YScO$_{2}$Te (space group P2$_{1}$/m) was studied in HSE06 + spin-orbit coupling, where its intrinsic S at T = 900 K (DOS scattering model) equals 255 uV/K.